DFT results

AlAsO₃ [Pnma] by DFT (r2SCAN) → optical dielectric constant 4.62, wavenumber of the lowest optical phonon at the Γ point 126 1/cm, highest Γ-point phonon frequency including LO–TO splitting 808 1/cm, average frequency of the IR-active modes 216 1/cm
CaRe₂O₈ [P3̄m1] by DFT (r2SCAN) → optical dielectric constant 2.52, wavenumber of the lowest optical phonon at the Γ point 17 1/cm, highest Γ-point phonon frequency including LO–TO splitting 1036 1/cm